Task: estimate the DFT-PBEsol result for Sc4PbGe3 in Cm.
Answer: density of states within about 0.4 eV of the Fermi level 0.546 states/eV per atom, highest zone-centre vibration of the computed cell 274.6 cm⁻¹ and energy of mixing from ScPb and ScGe in the Cmcm structure 65.86 meV/atom

Task: estimate the BEEF-vdW result for Sc₃Bi₂Se in C2/m.
Answer: density of states within about 0.4 eV of the Fermi level 0.509 states/eV per atom

Q: What does DFT-r2SCAN give for B₃P₂Bi in P3m1?
A: The density of states within about 0.4 eV of the Fermi level is 0.077 states/eV per atom, the shear modulus (Hill average) is 104.0 GPa, the Young's modulus (Hill average) is 245.2 GPa, the elastic constant C11 is 270.1 GPa, the elastic constant C12 is 63.45 GPa and the elastic constant C13 is 39.16 GPa.

Q: What does r²SCAN+rVV10 give for HfTaTi3Ir in R3m?
A: The density of states within about 0.4 eV of the Fermi level is 0.934 states/eV per atom.

Task: estimate the DFT-HSE06 result for Zr6Ni2ON in C2/m.
Answer: density of states within about 0.4 eV of the Fermi level 0.430 states/eV per atom and energy of mixing from Zr3NiO and Zr3NiN in the Cmcm structure -5.417 meV/atom

Task: estimate the HSEsol result for Ti₂RuZn in P4/mmm.
Answer: density of states within about 0.4 eV of the Fermi level 0.304 states/eV per atom

Q: What does BLYP give for CuCN₂ in Cmcm (lattice fixed to that of NiCN₂)?
A: The density of states within about 0.4 eV of the Fermi level is 0.526 states/eV per atom.

Q: What does WC give for LaAu2Cd2 in Fmmm?
A: The density of states within about 0.4 eV of the Fermi level is 0.522 states/eV per atom.